We ran r2SCAN+U on NaMn2O4 (space group Pnma) and found that its ⟨q_Bader⟩(Na) is 0.88 e, its ⟨q_Bader⟩(Mn) is 1.90 e and its ⟨q_Bader⟩(O) is -1.17 e.

When monoclinic CuPtCl5 (space group C2/c, no. 15) is calculated with r2SCAN+U+rVV10, the ⟨q_Bader⟩(Cu) is 0.75 e, the ⟨q_Bader⟩(Pt) is 1.02 e and the ⟨q_Bader⟩(Cl) is -0.35 e.

We ran r2SCAN meta-GGA on cubic NaSrB12 (space group Fm-3m, no. 225) and found that its ⟨q_Bader⟩(Na) is 0.89 e, its ⟨q_Bader⟩(Sr) is 1.55 e and its ⟨q_Bader⟩(B) is -0.20 e.

We ran r2SCAN+rVV10 on elpasolite Cs2NaYBr6 (space group Fm-3m) and found that its ⟨q_Bader⟩(Cs) is 0.87 e, its ⟨q_Bader⟩(Na) is 0.87 e, its ⟨q_Bader⟩(Y) is 2.09 e and its ⟨q_Bader⟩(Br) is -0.78 e.

When rhombohedral perovskite KNbO3 is calculated with r2SCAN meta-GGA, the ⟨q_Bader⟩(K) is 0.84 e, the ⟨q_Bader⟩(Nb) is 2.85 e and the ⟨q_Bader⟩(O) is -1.23 e.

When monoclinic Ca3Mg7Pt4 (space group C2/m, no. 12) is calculated with r2SCAN meta-GGA, the ⟨q_Bader⟩(Ca) is 1.38 e, the ⟨q_Bader⟩(Mg) is 1.33 e and the ⟨q_Bader⟩(Pt) is -3.36 e.

When tetragonal LaIr2In7 (space group I4/mmm, no. 139) is calculated with r2SCAN meta-GGA, the ⟨q_Bader⟩(La) is 1.26 e, the ⟨q_Bader⟩(Ir) is -1.36 e and the ⟨q_Bader⟩(In) is 0.21 e.

When orthorhombic LaY4Sb5 (space group Immm, no. 71) is calculated with r2SCAN+rVV10, the ⟨q_Bader⟩(La) is 1.56 e, the ⟨q_Bader⟩(Y) is 1.75 e and the ⟨q_Bader⟩(Sb) is -1.71 e.

We ran r2SCAN+U on triclinic Ba4CuIr2O9 (space group P1, no. 1) and found that its ⟨q_Bader⟩(Ba) is 1.58 e, its ⟨q_Bader⟩(Cu) is 1.03 e, its ⟨q_Bader⟩(Ir) is 1.63 e and its ⟨q_Bader⟩(O) is -1.18 e.

When monoclinic V4W3Cr2 (space group C2/m, no. 12) is calculated with r2SCAN meta-GGA, the ⟨q_Bader⟩(V) is 0.62 e, the ⟨q_Bader⟩(W) is -0.78 e and the ⟨q_Bader⟩(Cr) is -0.07 e.

We ran r2SCAN meta-GGA on hexagonal RhNb3Se6 (space group P6322, no. 182) and found that its ⟨q_Bader⟩(Rh) is 0.28 e, its ⟨q_Bader⟩(Nb) is 1.39 e and its ⟨q_Bader⟩(Se) is -0.74 e.

When CrZn4 (space group I4/m) is calculated with r2SCAN meta-GGA, the ⟨q_Bader⟩(Cr) is 0.55 e and the ⟨q_Bader⟩(Zn) is -0.14 e.

When monoclinic La2PtGe2 (space group C2/m, no. 12) is calculated with r2SCAN meta-GGA, the ⟨q_Bader⟩(La) is 1.52 e, the ⟨q_Bader⟩(Pt) is -1.38 e and the ⟨q_Bader⟩(Ge) is -0.83 e.

When monoclinic CoPtSe4 (space group C2/m, no. 12) is calculated with r2SCAN+rVV10, the ⟨q_Bader⟩(Co) is 0.55 e, the ⟨q_Bader⟩(Pt) is 0.13 e and the ⟨q_Bader⟩(Se) is -0.17 e.

When Sr2AgHfS5 (space group Cmc21) is calculated with r2SCAN meta-GGA, the ⟨q_Bader⟩(Ag) is 0.44 e, the ⟨q_Bader⟩(Sr) is 1.55 e, the ⟨q_Bader⟩(Hf) is 2.27 e and the ⟨q_Bader⟩(S) is -1.16 e.

We ran r2SCAN+rVV10 on monoclinic NaUS3 (space group P21/m, no. 11) and found that its ⟨q_Bader⟩(Na) is 0.86 e, its ⟨q_Bader⟩(U) is 2.17 e and its ⟨q_Bader⟩(S) is -1.01 e.